lithium barium osmium oxide LiBa2OsO6 (Fm-3m)
functional: DFT (r2SCAN)
exothermicity of the CO2 uptake reaction: 1.20 eV per molecule
CO2 uptake by weight in the first reaction step: 18.6 %